Simulation summary

Sc3In2N5 (space group R-3m); PET-OMat-S (machine-learned potential) (remark: without LO-TO splitting); highest optical phonon frequency at Γ: 623 cm^-1
Sr2RuPbO6 (space group I4/m, no. 87); GGA-PBE; atomic volume: 14.5 A^3/atom